First-principles data

Crystal	Space group	Case	Functional	Defect formation energy [eV]
NbCoLaCaO6	Pc, monoclinic	neutral V_O center, O-rich growth conditions	r2SCAN	5.79
SbBF8	P21/c, monoclinic	neutral V_B center, B-rich growth conditions	r2SCAN+rVV10	12.43
strontium tellurate (SrTeO4)	Pbcn, orthorhombic	neutral V_O center, O-rich growth conditions	PBE0	2.07
GaIr2O6	P321	neutral O vacancy, O-rich	r2SCAN	3.60
In2Cd3Se6	R3, rhombohedral	neutral V_Se center, Se-rich growth conditions	r2SCAN	1.84
TiSc4N4	I4/m, tetragonal	neutral V_N center, N-rich growth conditions	r2SCAN	4.61
NbMnSr2O6	I4/m, tetragonal	neutral V_Mn center, Mn-rich growth conditions	r2SCAN+U	5.37
Ga4Pd6Ba	P-6m2, hexagonal	neutral V_Ga center, Ga-rich growth conditions	r2SCAN	1.41
BaHf4S8	R-3m	neutral S vacancy, S-rich	r2SCAN+rVV10	4.46
wurtzite cadmium telluride	-	neutral V_Cd center, Cd-rich growth conditions	r2SCAN+rVV10	2.73
Cu2Al2Te3S	C2	neutral Cu vacancy, Cu-rich	r2SCAN+rVV10	0.22
Sc2MnO4	Imma, orthorhombic	neutral V_Sc center, Sc-rich growth conditions	r2SCAN	6.14